Computed values

gaseous TaF2Cl2⁺, singlet, cation of: dichlorodifluorotantalum / ωB97X-D3(BJ) / tantalum–fluorine distance (centre to ligand): 1.809 angstrom / tantalum–chlorine distance (centre to ligand): 2.199 angstrom / Cl–Ta–Cl valence angle: 109 degrees / Cl-Ta-F bond angle (min.): 109 degrees / θ_max(Cl–Ta–F): 110 degrees / F–Ta–F valence angle: 110 degrees
precursor complex in the gas-phase ligand metathesis of TaF5 with Al(CH3)2Cl giving TaClF4 and Al(CH3)2F, spin multiplicity 1 / ωB97X-D3(BJ) / Ta–F distance (bond broken in the reaction): 2.08 angstrom / bond order (Mayer) of the Ta–F bond broken on going from reactants to products: 0.47 / Al–Cl distance (bond broken in the reaction): 2.10 angstrom / bond order (Mayer) of the Al–Cl bond broken on going from reactants to products: 1.19 / Ta–Cl separation for the bond created by the reaction: 4.32 angstrom / Mayer bond index of the Ta-Cl bond that the reaction creates: 0.00
gaseous TaF(NH2)⁺, triplet, cation of: amidofluorotantalum / ωB97X-D3(BJ) (remark: a ground state's spin is unsure) / R_Ta–F: 1.823 angstrom / R_Ta–N: 1.904 angstrom / F–Ta–N interatomic angle: 121 degrees
precursor complex in the gas-phase ligand metathesis of TaF5 with SiH2Cl2 giving TaClF4 and SiH2ClF, spin multiplicity 1 / ωB97X-D3(BJ) / Ta–F distance (bond broken in the reaction): 1.90 angstrom / bond order (Mayer) of the Ta–F bond broken on going from reactants to products: 0.92 / Si–Cl distance (bond broken in the reaction): 2.10 angstrom / bond order (Mayer) of the Si–Cl bond broken on going from reactants to products: 0.95 / Ta–Cl separation for the bond created by the reaction: 2.73 angstrom / Mayer bond index of the Ta-Cl bond that the reaction creates: 0.31